DFT results

PBEsol on HSE06 geometries gives Ca(Y)–Zr(Y) in bixbyite yttrium oxide (charge +1, spin 1/2, on the Y site with 6 O at a mean 2.28 Å and the Y site with 6 O at a mean 2.28 Å, about C1 symmetry) an integrated spin density summed over all Ca sites of 0.00 electrons, an integrated spin density summed over all O sites of 1.02 electrons, an integrated spin density summed over all Y sites of -0.02 electrons and an integrated spin density summed over all Zr sites of 0.00 electrons. HSE06 hybrid DFT predicts that Ca(Ga)–Fe(Ga) in hexagonal gallium nitride (charge +1, spin 5/2, about Cs symmetry) (remark: the ground state is unsure) has an integrated spin density summed over all Ca sites of 0.04 electrons, an integrated spin density summed over all Fe sites of 3.67 electrons, an integrated spin density summed over all Ga sites of 0.09 electrons and an integrated spin density summed over all N sites of 1.20 electrons.